Computed values

1. NaUI₄ in C2/m: r²SCAN+rVV10 volume 41.4 Å³/atom
2. BaGe₇N₁₀ in Pc: r²SCAN shifted to the HSE06 gap onset of direct absorption at 1 per μm 4.07 eV, calculated onset above band gap 0.25 eV, onset of direct absorption at 10 per μm 5.13 eV, direct absorption at 589 nm 0.00 per μm, efficiency of an ideal solar cell 0.5 μm thick by direct absorption 0.0 %
3. Gd3Ni2 in C2/m: DFT (r2SCAN) plasma frequency 2.55 eV, rms Fermi velocity 2.63 ×10⁵ m/s, resistivity times mean free path 21.8 ×10⁻¹⁶ Ω m², lowest plasma frequency 2.10 eV, highest plasma frequency 2.99 eV, resistivity times mean free path along best axis 16.1 ×10⁻¹⁶ Ω m²
4. CaInGaO₄ in Cmcm: DFT (r2SCAN) mean electron effective mass 0.31 m_e
5. C₁₀H₁₀N₄PtS₄ in P1̄: r²SCAN+rVV10 electron density of states mass 7.2 m_e, effective density of conduction states at 300 K 4.9e+20 per cm³, distance to the next conduction band 0.34 eV, hole mass 30 m_e, hole density of states mass 13 m_e, effective density of valence states at 300 K 1.1e+21 per cm³
6. NaMgBi in P4/nmm: r²SCAN+rVV10 formation energy -0.52 eV/atom
7. CoMn₂O₆ in C2/m: r²SCAN + spin-orbit coupling magnetic anisotropy constant 0.29 MJ/m³, magnetic anisotropy energy 0.056 meV per magnetic atom, magnetic anisotropy field 0.83 T, magnetic hardness parameter 0.69, bound on the energy product 154 kJ/m³, spin magnetisation 0.88 T
8. Y₅Rh₂Sb in I4/mcm: DFT (r2SCAN) states at Fermi level with spin-orbit coupling 0.87 per eV per atom
9. Y₃Ag₃SnS₈ in R3̄m: DFT (r2SCAN) energy above hull 43 meV/atom, cohesive energy 4.50 eV/atom, density 4.73 g/cm³, formation energy with spin-orbit coupling -1.305 eV/atom
10. Ti5VZn2 in I4/mmm: DFT (r2SCAN) states at the Fermi level per eV per atom of its element (Ti 3d) 0.88, states at the Fermi level per eV per atom of its element (V 3d) 0.51, states at the Fermi level per eV per atom of its element (Zn 3d) 0.012
11. KMo₂S₄ in P2: r²SCAN + spin-orbit coupling valence spin splitting 0.00 meV, conduction spin splitting 0.00 meV
12. Sc₄MgAl₃ in P4/mmm: DFT (r2SCAN) absorption of a small sphere in water (400 to 700 nm) 16 μm²/μm³, absorption of a small sphere in water (700 to 1350 nm) 3.2 μm²/μm³
13. CaCoP₂O₇ in P1̄: r²SCAN+U elastic constant (C44) 45.6 GPa, elastic constant (C55) 45.1 GPa, elastic constant (C66) 61.8 GPa, elastic constant (C14) -5.5 GPa, elastic constant (C15) 2.5 GPa, elastic constant (C16) -15.0 GPa
14. Sr₂RhPd₄Sn₃ in P4̄m2: DFT (r2SCAN) mean Bader basin volume (Sr) 18.9 Å³, mean Bader basin volume (Rh) 21.8 Å³, mean Bader basin volume (Pd) 22.8 Å³, mean Bader basin volume (Sn) 23.1 Å³
15. CuCrVS4 in Imma: DFT (r2SCAN) mean Bader charge (Cu) 0.64 e, mean Bader charge (Cr) 1.38 e, mean Bader charge (V) 1.58 e, mean Bader charge (S) -0.90 e
16. BeSnN₂ in Pna2₁: DFT (r2SCAN) shear modulus 104 GPa, Young's modulus 258 GPa, Poisson ratio 0.25, density 5.91 g/cm³, hydrostatic bulk modulus 169 GPa, universal anisotropy index 0.06
17. Sr3FeTc2O9 in P-3m1: r²SCAN+U largest spin moment within a sphere 3.93 μB
18. Rb₂PbThSe₄ in P2/m: r²SCAN+rVV10 elastic constant (C11) 67.8 GPa, elastic constant (C12) 21.0 GPa, elastic constant (C13) 23.9 GPa, elastic constant (C22) 70.4 GPa, elastic constant (C23) 23.2 GPa, elastic constant (C33) 54.4 GPa
19. Sc(HPO4)(H2PO4)·H2O in P21/c: DFT (r2SCAN) energy above hull 14 meV/atom, cohesive energy 4.88 eV/atom, density 2.41 g/cm³
20. Ba₆PtIn₂ in P2₁/c: DFT (r2SCAN) site moments (Pt) 0.03 μB, site moments (In) 0.31 μB
21. orthorhombic YFeO₃ in Pnma: r²SCAN+U bulk modulus 194 GPa
22. C₃₈H₂₀F₁₂N₄O₄Pd₂ in P1̄: r²SCAN+rVV10 electrons per atom (filled shells, N 2p) 3.6, band centre from the valence band top (filled shells, N 2p) -6.05 eV, electrons per atom (filled shells, H 1s) 0.7, band centre from the valence band top (filled shells, H 1s) -6.96 eV, electrons per atom (filled shells, Pd 4d) 8.6, band centre from the valence band top (filled shells, Pd 4d) -3.11 eV
23. Ca₂MgCu₄Si₃ in P4̄m2: DFT (r2SCAN) interband ε2 (0.5 eV) 56, interband ε2 (0.75 eV) 34, interband ε2 (1 eV) 22, interband ε2 (1.25 eV) 18, interband ε2 (1.5 eV) 16, interband ε2 (2 eV) 9.0
24. Hf2AuZn in P4/mmm: DFT (r2SCAN) states at Fermi level with spin-orbit coupling 0.60 per eV per atom